[GGA-PBEsol] Ca3GeN (Pm-3m), neutral Ge-on-N antisite, 35-atom cell, from the pure elements: defect formation energy = 3.78 eV
[r²SCAN+D3(BJ)] Hf3TiS2Se6 (C2/m), neutral Se-on-S antisite defect (Se_S), 36-atom cell, chemical potentials of the pure elements: defect formation energy = 0.48 eV
[r²SCAN] LaPt3B (Pm), neutral B-on-Pt antisite defect (B_Pt) (12-fold site), 30-atom cell, chemical potentials of the pure elements: defect formation energy = 3.25 eV
[vdW-DF2] Ir3RhAl6 (P3m1), neutral Rh-on-Al antisite defect (Rh_Al) (site 5 of 6), 30-atom cell, chemical potentials of the pure elements: defect formation energy = 1.85 eV
[HSE] La2Rh4AgSb3 (P-4m2), neutral La-on-Rh antisite defect (La_Rh) (site 2 of 3), 30-atom cell, chemical potentials of the pure elements (remark: doubtful: it includes the strain energy of another functional's geometry): defect formation energy = 1.84 eV
[PET-OMat-S (machine-learned potential)] antifluorite lithium sulfide, neutral S vacancy defect (Vac_S), 48-atom cell, S-rich growth conditions: defect formation energy = 4.89 eV
[WC] Rb2NaNbOF5 (I4mm), neutral F vacancy defect (Vac_F) (2-fold site), 30-atom cell, chemical potentials of the pure elements (remark: doubtful: it includes the strain energy of another functional's geometry): defect formation energy = 6.87 eV
[r²SCAN+rVV10] Sr4MgZn3 (Pmm2), neutral Mg-on-Sr antisite defect (Mg_Sr) (next to 7 Zn), 32-atom cell, chemical potentials of the pure elements: defect formation energy = 0.58 eV
[r²SCAN+rVV10] Mo2VSnS8 (P3m1), neutral Mo vacancy (site 1 of 2), 36-atom cell, from the pure elements: defect formation energy = 6.03 eV
[GGA-PBEsol] HfNbO4 (P-421m), neutral Hf vacancy defect (Vac_Hf), 24-atom cell, chemical potentials of the pure elements: defect formation energy = 3.22 eV
[OFR2] ZrTiCSe (P-6m2), neutral Zr interstitial, 32-atom cell, from the pure elements (remark: doubtful: it includes the strain energy of another functional's geometry): defect formation energy = 7.91 eV
[GGA-PBEsol] Ti5Ge2Sb (I4/mcm), neutral Sb vacancy defect (Vac_Sb), 32-atom cell, chemical potentials of the pure elements: defect formation energy = 5.01 eV
[PET-OMAD-S (machine-learned potential)] GaAl3Sb4 (Amm2), neutral Sb vacancy defect (Vac_Sb) (next to 2 Al and 2 Ga), 32-atom cell, chemical potentials of the pure elements: defect formation energy = 2.99 eV
[SOGGA] Ag3SiTe4 (Pmn21), neutral Te vacancy defect (Vac_Te) (site 2 of 3), 32-atom cell, chemical potentials of the pure elements (remark: doubtful: it includes the strain energy of another functional's geometry): defect formation energy = 1.36 eV
[r²SCAN+SOC] YHf2Zr3N6 (P-1), neutral Zr vacancy (site 2 of 2), 36-atom cell, from the pure elements (remark: doubtful: it includes the strain energy of another functional's geometry): defect formation energy = 2.30 eV
[PET-OMat-S (machine-learned potential)] TlYbS2 (R-3m), neutral H in an interstitial position (H_i), 28-atom cell, chemical potentials of the pure elements (remark: doubtful: it relaxed to a cell whose proportions differ from the given one's by over 8%): defect formation energy = 1.49 eV